## monoclinic BaMn3(P2O7)2 (P2_1/c, #14)
r²SCAN+U results
B/G ratio: 2.04
longitudinal speed of sound: 6.03 km/s
transverse elastic wave velocity v_t: 3.28 km/s
mean sound velocity v_m: 3.66 km/s
θ_D: 467 K
minimum lattice thermal conductivity: 1.3 W/mK

## hexagonal HfRhGa (P-62m, #189)
r²SCAN results
remark: metallic, and in good metals electrons carry most of the heat
B/G ratio: 3.52
longitudinal speed of sound: 4.36 km/s
transverse elastic wave velocity v_t: 1.98 km/s
mean sound velocity v_m: 2.23 km/s
θ_D: 261 K
minimum lattice thermal conductivity: 0.71 W/mK

## orthorhombic Sc3RuGa2AlGe2 (Amm2, #38)
r²SCAN results
remark: metallic, and in good metals electrons carry most of the heat
B/G ratio: 1.51
longitudinal speed of sound: 5.97 km/s
transverse elastic wave velocity v_t: 3.54 km/s
mean sound velocity v_m: 3.92 km/s
θ_D: 450 K
minimum lattice thermal conductivity: 1.1 W/mK

## orthorhombic Cu2SiO3 (Cmc2_1, #36)
r²SCAN results
B/G ratio: 4.15
longitudinal speed of sound: 4.33 km/s
transverse elastic wave velocity v_t: 1.85 km/s
mean sound velocity v_m: 2.09 km/s
θ_D: 272 K
minimum lattice thermal conductivity: 0.86 W/mK

## orthorhombic VRuP2 (Pmc2_1, #26)
r²SCAN results
remark: metallic, and in good metals electrons carry most of the heat
B/G ratio: 1.57
longitudinal speed of sound: 7.05 km/s
transverse elastic wave velocity v_t: 4.14 km/s
mean sound velocity v_m: 4.58 km/s
θ_D: 574 K
minimum lattice thermal conductivity: 1.5 W/mK

## orthorhombic Nd2S3
r²SCAN results
B/G ratio: 2.06
longitudinal speed of sound: 4.96 km/s
transverse elastic wave velocity v_t: 2.69 km/s
mean sound velocity v_m: 3.01 km/s
θ_D: 311 K
minimum lattice thermal conductivity: 0.69 W/mK
measured: Debye temperature 387 K (α, calorimetric, Debye fit to data above 150 K)

## monoclinic PtGaS (P2_1, #4)
r²SCAN results
B/G ratio: 1.93
longitudinal speed of sound: 4.75 km/s
transverse elastic wave velocity v_t: 2.63 km/s
mean sound velocity v_m: 2.93 km/s
θ_D: 337 K
minimum lattice thermal conductivity: 0.83 W/mK

## rhombohedral Mn2Fe3Nb(PO4)6 (R3, #146)
r²SCAN+U results
B/G ratio: 2.38
longitudinal speed of sound: 7.74 km/s
transverse elastic wave velocity v_t: 4.01 km/s
mean sound velocity v_m: 4.49 km/s
θ_D: 576 K
minimum lattice thermal conductivity: 1.6 W/mK

## hexagonal LuPdIn (P-62m, #189)
r²SCAN results
remark: metallic, and in good metals electrons carry most of the heat
B/G ratio: 2.84
longitudinal speed of sound: 3.76 km/s
transverse elastic wave velocity v_t: 1.84 km/s
mean sound velocity v_m: 2.07 km/s
θ_D: 224 K
minimum lattice thermal conductivity: 0.55 W/mK

## orthorhombic TiVRh (Cmmm, #65)
r²SCAN results
remark: metallic, and in good metals electrons carry most of the heat
B/G ratio: 2.15
longitudinal speed of sound: 5.97 km/s
transverse elastic wave velocity v_t: 3.20 km/s
mean sound velocity v_m: 3.57 km/s
θ_D: 438 K
minimum lattice thermal conductivity: 1.2 W/mK

## MnPt6Zn5 (Cmmm)
r²SCAN results
remark: metallic, and in good metals electrons carry most of the heat
B/G ratio: 2.72
longitudinal speed of sound: 4.37 km/s
transverse elastic wave velocity v_t: 2.17 km/s
mean sound velocity v_m: 2.44 km/s
θ_D: 299 K
minimum lattice thermal conductivity: 0.82 W/mK

## triclinic C4H6AgN3O3S (P-1, #2)
r²SCAN+rVV10 results
B/G ratio: 2.12
longitudinal speed of sound: 3.58 km/s
transverse elastic wave velocity v_t: 1.93 km/s
mean sound velocity v_m: 2.15 km/s
θ_D: 293 K
minimum lattice thermal conductivity: 0.87 W/mK

## La12AlSi5 (Immm)
r²SCAN results
remark: metallic, and in good metals electrons carry most of the heat
B/G ratio: 1.93
longitudinal speed of sound: 3.61 km/s
transverse elastic wave velocity v_t: 2.00 km/s
mean sound velocity v_m: 2.22 km/s
θ_D: 212 K
minimum lattice thermal conductivity: 0.43 W/mK

## triclinic C16H8Cl2N2O2S2 (P-1, #2)
r²SCAN+rVV10 results
B/G ratio: 1.97
longitudinal speed of sound: 4.00 km/s
transverse elastic wave velocity v_t: 2.20 km/s
mean sound velocity v_m: 2.45 km/s
θ_D: 326 K
minimum lattice thermal conductivity: 0.93 W/mK

## monoclinic Ti8CO3 (C2/m, #12)
r²SCAN results
remark: metallic, and in good metals electrons carry most of the heat
B/G ratio: 1.59
longitudinal speed of sound: 8.36 km/s
transverse elastic wave velocity v_t: 4.88 km/s
mean sound velocity v_m: 5.42 km/s
θ_D: 698 K
minimum lattice thermal conductivity: 1.9 W/mK

## PtCu3Au2 (Cmmm)
r²SCAN results
remark: metallic, and in good metals electrons carry most of the heat
B/G ratio: 3.49
longitudinal speed of sound: 3.98 km/s
transverse elastic wave velocity v_t: 1.81 km/s
mean sound velocity v_m: 2.04 km/s
θ_D: 252 K
minimum lattice thermal conductivity: 0.72 W/mK

## Sr2Mg2Pd (C2/c)
r²SCAN results
remark: metallic, and in good metals electrons carry most of the heat
B/G ratio: 2.44
longitudinal speed of sound: 3.53 km/s
transverse elastic wave velocity v_t: 1.82 km/s
mean sound velocity v_m: 2.04 km/s
θ_D: 195 K
minimum lattice thermal conductivity: 0.41 W/mK

## wurtz-stannite Li2CdGeO4
r²SCAN results
B/G ratio: 2.24
longitudinal speed of sound: 5.32 km/s
transverse elastic wave velocity v_t: 2.81 km/s
mean sound velocity v_m: 3.14 km/s
θ_D: 414 K
minimum lattice thermal conductivity: 1.2 W/mK

## 3R-InSe
r²SCAN+rVV10 results
B/G ratio: 1.82
longitudinal speed of sound: 2.98 km/s
transverse elastic wave velocity v_t: 1.68 km/s
mean sound velocity v_m: 1.87 km/s
θ_D: 180 K
minimum lattice thermal conductivity: 0.37 W/mK
measured: InSe (hexagonal): Debye temperature 190 K

## tetragonal LaMnAlGe2 (I-4m2, #119)
r²SCAN results
remark: metallic, and in good metals electrons carry most of the heat
B/G ratio: 1.47
longitudinal speed of sound: 4.93 km/s
transverse elastic wave velocity v_t: 2.94 km/s
mean sound velocity v_m: 3.26 km/s
θ_D: 358 K
minimum lattice thermal conductivity: 0.82 W/mK

## cubic Cr6AlGe (Pm-3, #200)
r²SCAN results
remark: metallic, and in good metals electrons carry most of the heat
B/G ratio: 0.87
longitudinal speed of sound: 5.84 km/s
transverse elastic wave velocity v_t: 3.93 km/s
mean sound velocity v_m: 4.29 km/s
θ_D: 542 K
minimum lattice thermal conductivity: 1.4 W/mK

## orthorhombic Sc2ZrCu4Si4 (Immm, #71)
r²SCAN results
remark: metallic, and in good metals electrons carry most of the heat
B/G ratio: 1.48
longitudinal speed of sound: 6.87 km/s
transverse elastic wave velocity v_t: 4.10 km/s
mean sound velocity v_m: 4.54 km/s
θ_D: 550 K
minimum lattice thermal conductivity: 1.4 W/mK

## Mg2Ni3Al9 (C2/c)
r²SCAN results
remark: metallic, and in good metals electrons carry most of the heat
B/G ratio: 2.06
longitudinal speed of sound: 6.92 km/s
transverse elastic wave velocity v_t: 3.76 km/s
mean sound velocity v_m: 4.19 km/s
θ_D: 507 K
minimum lattice thermal conductivity: 1.3 W/mK

## La4RhGa12 (Im-3m)
r²SCAN results
remark: metallic, and in good metals electrons carry most of the heat
B/G ratio: 1.49
longitudinal speed of sound: 4.52 km/s
transverse elastic wave velocity v_t: 2.69 km/s
mean sound velocity v_m: 2.98 km/s
θ_D: 324 K
minimum lattice thermal conductivity: 0.73 W/mK

## tetragonal ZnSb2 (P4_32_12, #96)
r²SCAN+rVV10 results
B/G ratio: 1.92
longitudinal speed of sound: 3.78 km/s
transverse elastic wave velocity v_t: 2.09 km/s
mean sound velocity v_m: 2.33 km/s
θ_D: 222 K
minimum lattice thermal conductivity: 0.45 W/mK

## Zr3ZnIn (P21/m)
r²SCAN results
remark: metallic, and in good metals electrons carry most of the heat
B/G ratio: 3.36
longitudinal speed of sound: 4.51 km/s
transverse elastic wave velocity v_t: 2.08 km/s
mean sound velocity v_m: 2.35 km/s
θ_D: 253 K
minimum lattice thermal conductivity: 0.64 W/mK

## La2PdSb2 (P63mc)
r²SCAN+rVV10 results
remark: metallic, and in good metals electrons carry most of the heat
B/G ratio: 2.18
longitudinal speed of sound: 4.05 km/s
transverse elastic wave velocity v_t: 2.16 km/s
mean sound velocity v_m: 2.41 km/s
θ_D: 234 K
minimum lattice thermal conductivity: 0.49 W/mK

## rhombohedral Ti3V3Ga2 (R32, #155)
r²SCAN results
remark: metallic, and in good metals electrons carry most of the heat
B/G ratio: 1.76
longitudinal speed of sound: 6.04 km/s
transverse elastic wave velocity v_t: 3.44 km/s
mean sound velocity v_m: 3.82 km/s
θ_D: 460 K
minimum lattice thermal conductivity: 1.2 W/mK

## Sr2HfIrO6 (Fm-3m)
r²SCAN results
remark: metallic, and in good metals electrons carry most of the heat
B/G ratio: 2.15
longitudinal speed of sound: 6.13 km/s
transverse elastic wave velocity v_t: 3.29 km/s
mean sound velocity v_m: 3.67 km/s
θ_D: 464 K
minimum lattice thermal conductivity: 1.3 W/mK

## rhombohedral Zn2InCr3S8 (R-3m, #166)
r²SCAN results
B/G ratio: 2.06
longitudinal speed of sound: 5.95 km/s
transverse elastic wave velocity v_t: 3.23 km/s
mean sound velocity v_m: 3.60 km/s
θ_D: 404 K
minimum lattice thermal conductivity: 0.98 W/mK

## orthorhombic Mg7InGa5 (Imm2, #44)
r²SCAN results
remark: metallic, and in good metals electrons carry most of the heat
B/G ratio: 3.09
longitudinal speed of sound: 4.17 km/s
transverse elastic wave velocity v_t: 1.98 km/s
mean sound velocity v_m: 2.23 km/s
θ_D: 243 K
minimum lattice thermal conductivity: 0.61 W/mK

## Sr3Ni2O5 (Immm)
r²SCAN+U results
B/G ratio: 1.61
longitudinal speed of sound: 6.30 km/s
transverse elastic wave velocity v_t: 3.68 km/s
mean sound velocity v_m: 4.08 km/s
θ_D: 509 K
minimum lattice thermal conductivity: 1.3 W/mK